{"compound": "bixbyite lanthana", "system": "In_La center, Wyckoff 8a site, 6-fold coordinated by O, mean neighbour distance 2.45 Å", "method": "r2SCAN", "QTAIM charge of the In atom with the defect in the +2 charge state [e]": 1.92, "QTAIM charge of the In atom with the defect in the 0 charge state [e]": 1.91, "QTAIM charge of the In atom with the defect in the -2 charge state [e]": 0.73}